SrPbO2 in #123 by SCAN => ΔE_mix vs. Fm-3m SrO and Fm-3m PbO -48.58 meV/atom
SrPb3O4 in #221 by r2SCAN meta-GGA (remark: doubtful: the cell and its end members may not have kept one structure) => ΔE_mix vs. Fm-3m SrO and Fm-3m PbO -30.52 meV/atom